Computed values

We ran DFT (r2SCAN) on Sc3Ga3Al in #63 and found that its phonon-limited resistivity at 300 K along the best direction in r2SCAN is 32.13 μΩ cm, its ratio of the highest to the lowest resistivity by direction in r2SCAN is 3.08, its phonon-limited resistivity at 77 K by Ziman's formula is 7.88 μΩ cm, its rise of the phonon-limited resistivity with temperature at 300 K in r2SCAN is 0.366 % per K, its Drude lifetime of the electrons at 300 K in r2SCAN is 12.0 fs and its plasma energy in r2SCAN is 2.75 eV. We ran DFT (r2SCAN) on Tb3CuGa3 in C2/m and found that its phonon-limited resistivity at 300 K along the best direction in r2SCAN is 53.21 μΩ cm. When Ir2HfSi in Pnma is calculated with DFT (r2SCAN), the phonon-limited resistivity at 300 K along the best direction in r2SCAN is 69.87 μΩ cm, the ratio of the highest to the lowest resistivity by direction in r2SCAN is 1.40, the phonon-limited resistivity at 77 K by Ziman's formula in r2SCAN is 15.37 μΩ cm, the rise of the phonon-limited resistivity with temperature at 300 K is 0.354 % per K, the Drude lifetime of the electrons at 300 K in r2SCAN is 7.4 fs and the plasma energy in r2SCAN is 2.87 eV. We ran DFT (r2SCAN) on ZrReSi in #189 and found that its phonon-limited resistivity at 300 K along the best direction in r2SCAN is 26.65 μΩ cm.